Simulation summary

When a Si atom (bonded to 4 O at 1.60 to 1.63 Å; 1.7 Å into the amorphous SiO2 from the interface) in a stack of SiO2 on Si(111) is calculated with HSE (remark: one small model of the interface), the q_Si (IAO, ground state) is 1.82 e.